Calculated properties

compound & functional & remark & result \\
\hline
the reaction Ti(CH3)Cl3* + AlCl2* → Ti(CH3)Cl2* + AlCl3* on Al-terminated γ-TiAl(110) & rev-vdW-DF2 & - & stretched Ti-Cl bond length in the TS geometry (bond breaking) 3.20 Å; d(Cl–Al) at the transition state for the incipient bond 2.32 Å; ν$_{imag}$ of the transition state (magnitude, slab frozen) 40 cm-1; total net Bader charge of the adsorbed species in the TS geometry -2.29 e; zero-point vibrational energy correction to the forward reaction barrier -0.02 eV \\
the reaction TiCl4* → TiCl3* + Cl* on Al-terminated Al3Ti(110) & rev-vdW-DF2 & - & stretched Ti-Cl bond length in the TS geometry (bond breaking) 4.12 Å; ν$_{imag}$ of the transition state (magnitude, slab frozen) 36 cm-1; total net Bader charge of the adsorbed species in the TS geometry -1.86 e; zero-point vibrational energy correction to the forward reaction barrier -0.02 eV \\
dissociation of adsorbed Ti(NH$_2$)Cl$_3$ into adsorbed Ti(NH$_2$)Cl$_2$ and Cl on the N/Ti-terminated TiN(100) surface & rev-vdW-DF2 & - & stretched Ti-Cl bond length in the TS geometry (bond breaking) 3.82 Å; ν$_{imag}$ of the transition state (magnitude, slab frozen) 54 cm-1; total net Bader charge of the adsorbed species in the TS geometry -0.89 e; zero-point vibrational energy correction to the forward reaction barrier -0.03 eV \\
elementary step Ti(CH$_3$)Cl$_3$* + SiI$_3$* → Ti(CH$_3$)Cl$_2$* + SiClI$_3$* on Si-terminated C54-TiSi$_2$(111) & rev-vdW-DF2 & close to its periodic image, so may depend on the cell's size; further bonds break past the saddle & stretched Ti-Cl bond length in the TS geometry (bond breaking) 2.81 Å; d(Cl–Si) at the transition state for the incipient bond 2.49 Å; ν$_{imag}$ of the transition state (magnitude, slab frozen) 68 cm-1; total net Bader charge of the adsorbed species in the TS geometry -0.63 e; zero-point vibrational energy correction to the forward reaction barrier -0.05 eV \\